Calculations on the gas-phase dissociative ionization e⁻ + MoF5(NHMe) → MoF5 + NHMe⁺ (rearranged) + 2 e⁻ with B2GP-PLYP-D3(BJ)//ωB97X-D3(BJ) (remark: not checked against measurements) yield a thermodynamic energy threshold E_thr at 0 K of 8.38 eV.
Calculations on the gas-phase dissociative electron attachment e⁻ + ZrCpMe3 → ZrMe3⁻ + Cp with ωB97M-V//ωB97X-D3(BJ) (remark: not checked against measurements) yield a thermodynamic energy threshold E_thr at 0 K of 4.05 eV.
With ωB97M-V//ωB97X-D3(BJ), we obtain for the gas-phase dissociative ionization e⁻ + V(OiPr) → V + OiPr⁺ (rearranged) + 2 e⁻ (remark: not checked against measurements; a ground state's spin is unsure) a thermodynamic energy threshold E_thr at 0 K of 9.34 eV.
Calculations on the gas-phase dissociative ionization e⁻ + TiF2(NMe2) → TiF2 + NMe2⁺ + 2 e⁻ with r²SCAN-D4//ωB97X-D3(BJ) (remark: not checked against measurements; a ground state's spin is unsure; the ion is taken intact, though it has a lower isomer) yield a thermodynamic energy threshold E_thr at 0 K of 12.27 eV.